In<sub>3</sub>ScCa<sub>2</sub> in Cmmm, no. 65 by r2SCAN meta-GGA → formation enthalpy -0.54 eV atom⁻¹
C6H12O4·H2O in C2 by r2SCAN+rVV10 → formation enthalpy -0.57 eV atom⁻¹
MgCuSi in C2/m by r2SCAN meta-GGA → formation enthalpy -0.11 eV atom⁻¹
Cu<sub>2</sub>BiSe<sub>3</sub> in Cc, no. 9 by r2SCAN+rVV10 → formation enthalpy -0.21 eV atom⁻¹
SnGa<sub>4</sub>Te<sub>7</sub> in Pc, no. 7 by r2SCAN+rVV10 → formation enthalpy -0.36 eV atom⁻¹
Y2ScPd3 in P-3m1 by r2SCAN meta-GGA → formation enthalpy -0.87 eV atom⁻¹
Hg2InBr in Cmcm by r2SCAN+rVV10 → formation enthalpy -0.35 eV atom⁻¹
Rh<sub>3</sub>Mg<sub>2</sub>P in R-3m, no. 166 by r2SCAN meta-GGA → formation enthalpy -0.65 eV atom⁻¹
C14H12MnN2O6 in P21/c by r2SCAN+rVV10 → formation enthalpy -0.41 eV atom⁻¹
C<sub>13</sub>H<sub>20</sub>ClGaN<sub>2</sub>O<sub>2</sub> in P-1, no. 2 by r2SCAN+rVV10 → formation enthalpy -0.28 eV atom⁻¹
Cd<sub>2</sub>Ca in Imma, no. 74 by r2SCAN meta-GGA → formation enthalpy -0.37 eV atom⁻¹
Pd<sub>4</sub>Ca<sub>2</sub>GeSi<sub>3</sub> in P-4m2, no. 115 by r2SCAN meta-GGA → formation enthalpy -0.74 eV atom⁻¹
IrCdBi<sub>2</sub>O<sub>8</sub> in Cmmm, no. 65 by r2SCAN meta-GGA → formation enthalpy -0.95 eV atom⁻¹
Fe3Al8 in C2/c by r2SCAN meta-GGA → formation enthalpy -0.22 eV atom⁻¹
AuHf<sub>7</sub>C<sub>5</sub> in Cmcm, no. 63 by r2SCAN meta-GGA → formation enthalpy -0.97 eV atom⁻¹
Sn<sub>2</sub>Rh<sub>2</sub>Ca in I4/mmm, no. 139 by r2SCAN meta-GGA → formation enthalpy -0.64 eV atom⁻¹